The (11-20) surface of CsNi4As7 (R-3) (no spin) was studied in r2SCAN meta-GGA (remark: perhaps lowered by a distortion), where its E<sub>surf</sub> equals 0.1 J/m^2.
The (110) surface of ScZrF7 (Cmcm) was studied in r2SCAN+rVV10, where its E<sub>surf</sub> equals 0.4 J/m^2.
Within r2SCAN+rVV10, a (100)-oriented surface of B<sub>2</sub>C<sub>2</sub>Mg (Pbcn, orthorhombic) (remark: may be polar) is found to have an E<sub>surf</sub> of 1.9 J/m^2.
The (110) surface of tetragonal DyMo4Fe8 (I4/mmm) was studied in r2SCAN meta-GGA, where its E<sub>surf</sub> equals 2.3 J/m^2.
Within r2SCAN meta-GGA, the (104) surface of MnCo2B (Amm2) is found to have an E<sub>surf</sub> of 2.2 J/m^2.
The (110) surface of FeRhAl2 (P4/nmm) was studied in r2SCAN meta-GGA, where its E<sub>surf</sub> equals 1.6 J/m^2.
A (312)-oriented surface of Ge<sub>2</sub>Mn (I4/mcm, tetragonal) was studied in r2SCAN meta-GGA, where its E<sub>surf</sub> equals 1.0 J/m^2.
Within r2SCAN meta-GGA, a (010)-oriented surface of Mn<sub>8</sub>Ti<sub>5</sub> (Cm, monoclinic) is found to have an E<sub>surf</sub> of 2.0 J/m^2.
Within r2SCAN meta-GGA, a (111)-oriented surface of GaMnN<sub>2</sub> (I-42d, tetragonal) is found to have an E<sub>surf</sub> of 1.5 J/m^2.
A (01-15)-oriented surface of Ba<sub>2</sub>Sb<sub>2</sub>Te<sub>3</sub> (R-3m, rhombohedral) was studied in r2SCAN+rVV10, where its E<sub>surf</sub> equals 0.3 J/m^2.
Within r2SCAN meta-GGA, the (116) surface of D022 TaPt3 (I4/mmm) is found to have an E<sub>surf</sub> of 2.4 J/m^2.
A (021)-oriented surface of BaO<sub>4</sub>S (Cmcm, orthorhombic) was studied in r2SCAN meta-GGA (remark: perhaps lowered by a distortion), where its E<sub>surf</sub> equals 0.3 J/m^2.
A (103)-oriented surface of NbTc<sub>2</sub> (I4/mmm, tetragonal) was studied in r2SCAN meta-GGA, where its E<sub>surf</sub> equals 2.6 J/m^2.
A (10-10)-oriented surface of C<sub>3</sub>MoRe<sub>4</sub> (P-6m2, hexagonal) was studied in r2SCAN meta-GGA, where its E<sub>surf</sub> equals 3.7 J/m^2.
A (10-11)-oriented surface of α-B<sub>2</sub>O<sub>3</sub> was studied in r2SCAN meta-GGA, where its E<sub>surf</sub> equals 0.4 J/m^2. Measurements on B2O3 (phase not stated) find a mean surface energy of 0.096 J/m² (solid).
The (01-11) surface of Co2Pt (P-3m1) was studied in r2SCAN meta-GGA, where its E<sub>surf</sub> equals 1.8 J/m^2.
The (116) surface of MnFe2IrB2 (I41md) was studied in r2SCAN meta-GGA, where its E<sub>surf</sub> equals 2.5 J/m^2.
The (331) surface of CdPo (F-43m) was studied in r2SCAN meta-GGA, where its E<sub>surf</sub> equals 0.3 J/m^2.
A (0001)-oriented surface of CaRb<sub>3</sub>Te<sub>7</sub>Y<sub>3</sub> (R3m, rhombohedral) was studied in r2SCAN+rVV10 (remark: may be polar), where its E<sub>surf</sub> equals 0.5 J/m^2.
A (010)-oriented surface of CuNiO<sub>2</sub> (Cmme, orthorhombic) was studied in r2SCAN+U (remark: may be polar), where its E<sub>surf</sub> equals 1.2 J/m^2.
Within r2SCAN+U, a (11-1)-oriented surface of CrF<sub>5</sub>OTc (P2/c, monoclinic) (remark: may be polar) is found to have an E<sub>surf</sub> of 1.0 J/m^2.
The (110) surface of InGa3As4 (P-43m) was studied in r2SCAN+rVV10, where its E<sub>surf</sub> equals 0.8 J/m^2.
The (10-12) surface of Hf2ZrNi9 (P63/mmc) (no spin) was studied in r2SCAN meta-GGA, where its E<sub>surf</sub> equals 2.5 J/m^2.
Within r2SCAN meta-GGA, a (010)-oriented surface of FNb<sub>2</sub>O<sub>7</sub>SbSn (P2<sub>1</sub>, monoclinic) is found to have an E<sub>surf</sub> of 0.5 J/m^2.